We ran r2SCAN ΔSCF on r2SCAN+rVV10 geometries on a surface Ti atom (bonded to 5 N, and to Cl of the adsorbate; 0.1 Å above the adsorbate-free surface's top heavy atom) beside the adsorbed product of the step HfCl4 → HfCl3* + Cl* on bare TiN(100) (coverage 0.86 per nm²) (remark: its lab check passed, but had no case like this; the program warned about the relaxation's electronic state; its calibration, in a metal, may not carry over; the product may have lower forms) and found that its Ti 2p3/2 XPS peak position on a Fermi-referenced binding-energy scale calibrated with one measured line is 455.26 eV.
We ran PBEsol ΔSCF on r2SCAN+rVV10 geometries on a surface Ti atom (bonded to 2 H and 8 Si, and to B of the adsorbate; level with the adsorbate-free surface's top heavy atom) beside intact adsorbed B2H6 on bare (001) surface of C54-TiSi2 (surface concentration Γ = 0.64 nm⁻²) (remark: its lab check passed, but had no case like this; the thin slab distorts; the surface is metastable, as it has a lower form; its calibration, in a metal, may not carry over; at best metastable, as a reacted form is lower) and found that its Ti 2p3/2 XPS peak position on a Fermi-referenced binding-energy scale calibrated with one measured line is 453.81 eV.
When a Ti atom (bonded to 5 N at 2.03 to 2.13 Å and 1 O at 2.14 Å; bonded to the added O; 2.2 Å into the electrode from the electrode's outer plane) at interstitial O (2.3 Å into the electrode from the electrode's outer plane) in a stack of monoclinic HfO2(010) between TiN(001) electrodes with 3.7 more O per nm² is calculated with PBEsol ΔSCF on r2SCAN geometries (remark: atoms' shifts narrowly missed their lab check; one small model of the interface; includes a wider rearrangement of the stack; atoms move off their sites), the Fermi-level-referenced Ti 2p3/2 binding energy (calibrated with one measured line) is 455.63 eV, the Ti 2p core-level shift relative to the mean binding energy inside the defect-free electrode is 0.20 eV, the Ti 2p initial-state shift with respect to the average binding energy in the electrode interior of the defect-free stack is 0.28 eV and the screening term of ΔBE(Ti 2p) vs. avg. BE inside the electrode without the defect is -0.08 eV.